Computed values

r²SCAN run on CuCd2GaS4 (Cm), Sn substituting for Ga, 1 in 4 finished: substitution energy E_sub = 1.38 eV